With r2SCAN with half a core hole, we obtain for the O atom (of those within 4 Å) whose 1s level changes most at an O vacancy (charge +2) in amorphous indium gallium oxide with an atomic In:Ga ratio of 1:1 (remark: such values missed their lab check; a learned potential made the glass; some sites include a lasting rearrangement of the glass) a mean O K-edge XAS centroid shift over 16 sites, relative to the same atom in the defect-free structure of -0.06 eV, an O K-edge XAS center-of-mass shift relative to the same atom with no defect (bottom of the range over 16 sites) of -0.62 eV, an O K-edge absorption centroid shift relative to the same atom without the defect, maximum over 16 sites of 0.48 eV, a standard deviation (1σ) of the O K-edge absorption centroid shift over 16 sites of 0.30 eV, a site-averaged oxygen K-edge X-ray absorption centroid shift (4 sites bonded to 2 indium and 1 gallium atoms, each referenced to the same atom without the defect) of -0.06 eV and a site-averaged oxygen K-edge X-ray absorption centroid shift (6 sites bonded to 1 indium and 2 gallium atoms, each referenced to the same atom without the defect) of 0.08 eV. Calculations on a hydroxyl's O at interstitial H (charge +1) in non-crystalline In–Ga–Zn oxide with [In]:[Ga]:[Zn] = 2:1:2 with LAK with a full core hole on r2SCAN geometries (remark: such values missed their lab check; a learned potential made the glass; some sites aren't minima in HSE06; some sites include a lasting rearrangement of the glass) yield a mean O K-edge XAS centroid shift over 14 sites, relative to the same atom in the defect-free structure of 1.00 eV, an O K-edge XAS center-of-mass shift relative to the same atom with no defect (bottom of the range over 14 sites) of 0.60 eV, an O K-edge absorption centroid shift relative to the same atom without the defect, maximum over 14 sites of 1.47 eV, a standard deviation (1σ) of the O K-edge absorption centroid shift over 14 sites of 0.24 eV, a site-averaged oxygen K-edge X-ray absorption centroid shift (3 sites bonded to 2 indium and 1 zinc atoms, each referenced to the same atom without the defect) of 1.22 eV and a site-averaged oxygen K-edge X-ray absorption centroid shift (3 sites bonded to 1 indium and 1 zinc atoms, each referenced to the same atom without the defect) of 0.87 eV.